DFT results

a fit to the RPA's screening (on r²SCAN's bands) run on orthorhombic beryllium silicon nitride in #33 finished: inverse screening length = 1.49 Å⁻¹
a fit to the RPA's screening (on r²SCAN's bands) run on BeGe4Te5 in #156 finished: inverse screening length = 1.19 Å⁻¹
a fit to the RPA's screening (on r²SCAN's bands) run on Al7BN8 in #156 finished: inverse screening length = 1.40 Å⁻¹
a fit to the RPA's screening (on r²SCAN's bands) run on Al2O13Si2Ti3 in #149 finished: inverse screening length = 1.39 Å⁻¹
a fit to the RPA's screening (on r²SCAN's bands) run on vanadia (V2O5) in #9 finished: inverse screening length = 1.29 Å⁻¹
a fit to the RPA's screening (on r²SCAN's bands) run on Bi2O5Ti in #36 finished: inverse screening length = 1.31 Å⁻¹
a fit to the RPA's screening (on r²SCAN's bands) run on wurtzite BeS in P63mc finished: inverse screening length = 1.33 Å⁻¹
a fit to the RPA's screening (on r²SCAN's bands) run on CsGaTe2 in C2/c finished: inverse screening length = 1.11 Å⁻¹
a fit to the RPA's screening (on r²SCAN's bands) run on LaMg2TaN4 in P3121 finished: inverse screening length = 1.33 Å⁻¹
a fit to the RPA's screening (on r²SCAN's bands) run on α-selenium(IV) oxide finished: inverse screening length = 1.32 Å⁻¹
a fit to the RPA's screening (on r²SCAN's bands) run on LiGe2Br5 in Cm finished: inverse screening length = 1.13 Å⁻¹
a fit to the RPA's screening (on r²SCAN's bands) run on HgIrRu3Sb9Te3 in #146 finished: inverse screening length = 1.30 Å⁻¹
a fit to the RPA's screening (on r²SCAN's bands) run on Al3GeLiSb2 in #156 finished: inverse screening length = 1.13 Å⁻¹
a fit to the RPA's screening (on r²SCAN's bands) run on bismuth titanate (Bi4Ti3O12) in #148 finished: inverse screening length = 1.40 Å⁻¹
a fit to the RPA's screening (on r²SCAN's bands) run on beryllium selenate (BeSeO4) in #20 finished: inverse screening length = 1.41 Å⁻¹
a fit to the RPA's screening (on r²SCAN's bands) run on AsGa3Se3 in #160 finished: inverse screening length = 1.21 Å⁻¹
a fit to the RPA's screening (on r²SCAN's bands) run on AgTe2Y in #156 finished: inverse screening length = 1.20 Å⁻¹
a fit to the RPA's screening (on r²SCAN's bands) run on BaS2SeSn in #62 finished: inverse screening length = 1.27 Å⁻¹
a fit to the RPA's screening (on r²SCAN's bands) run on Ba2MoO5 in #108 finished: inverse screening length = 1.32 Å⁻¹
a fit to the RPA's screening (on r²SCAN's bands) run on HfN4TiZn2 in #7 finished: inverse screening length = 1.45 Å⁻¹
a fit to the RPA's screening (on r²SCAN's bands) run on LiBe2GaSe4 in Pmn21 finished: inverse screening length = 1.22 Å⁻¹
a fit to the RPA's screening (on r²SCAN's bands) run on Sb2S5 in P21/c finished: inverse screening length = 1.21 Å⁻¹
a fit to the RPA's screening (on r²SCAN's bands) run on magnesium telluromolybdate (MgMoTeO6) in #18 finished: inverse screening length = 1.36 Å⁻¹
a fit to the RPA's screening (on r²SCAN's bands) run on SbTeI in C2/m finished: inverse screening length = 1.16 Å⁻¹
a fit to the RPA's screening (on r²SCAN's bands) run on LuBiB15C11N15H26Te3 in #1 finished: inverse screening length = 1.22 Å⁻¹
a fit to the RPA's screening (on r²SCAN's bands) run on NaCaSnBrCl4 in Cm finished: inverse screening length = 1.13 Å⁻¹
a fit to the RPA's screening (on r²SCAN's bands) run on SiO2 in Ibam finished: inverse screening length = 1.38 Å⁻¹
a fit to the RPA's screening (on r²SCAN's bands) run on In4Ge4Si4AsP3 in P21 finished: inverse screening length = 1.19 Å⁻¹
a fit to the RPA's screening (on r²SCAN's bands) run on Ga2MgTe4 in #166 finished: inverse screening length = 1.17 Å⁻¹
a fit to the RPA's screening (on r²SCAN's bands) run on N8TiZn4Zr3 in #156 finished: inverse screening length = 1.43 Å⁻¹
a fit to the RPA's screening (on r²SCAN's bands) run on 2H-molybdenum ditelluride finished: inverse screening length = 1.30 Å⁻¹
a fit to the RPA's screening (on r²SCAN's bands) run on Be3Se2Te in #44 finished: inverse screening length = 1.25 Å⁻¹